DFT results

hexagonal ReB2, phosphorus at the boron position (PB), with 25% phosphorus
functional: DFT (r2SCAN)
density of states within about 0.4 eV of the Fermi level: 0.309 states/eV per atom